DFT results

## Ba2 O6 Os1 Tl1 (C2/m)
DFT (r2SCAN) results
magnitude of m_s(Os) with SOC: 0.37 μ_B

## Fr2RbPuCl6 (Fm-3m)
r2SCAN+U results
magnitude of m_s(Pu) with SOC: 4.53 μ_B
total spin magnetic moment with spin-orbit coupling: 4.85 μB per formula unit

## CoIr (Pmmn)
DFT (r2SCAN) results
magnitude of m_s(Co) with SOC: 2.05 μ_B
magnitude of m_s(Ir) with SOC: 0.34 μ_B
total spin magnetic moment with spin-orbit coupling: 2.24 μB per formula unit

## Co7Ir3 (Amm2)
DFT (r2SCAN) results
magnitude of m_s(Co) with SOC: 2.01 μ_B
total spin magnetic moment with spin-orbit coupling: 14.97 μB per formula unit

## Sr10Cu5W2Mo3O30 (P-1)
DFT (r2SCAN) results
magnitude of m_s(Cu) with SOC: 0.67 μ_B

## Gd4 Hf3 O12 (P-1)
DFT (r2SCAN) results
magnitude of m_s(Gd) with SOC: 6.80 μ_B

## CeAsTe (I4/mmm)
r2SCAN+rVV10 results
magnitude of m_s(Ce) with SOC: 0.72 μ_B

## Cl8 Cu2 Na1 Th1 (P-1)
r2SCAN+rVV10 results
magnitude of m_s(Cu) with SOC: 0.35 μ_B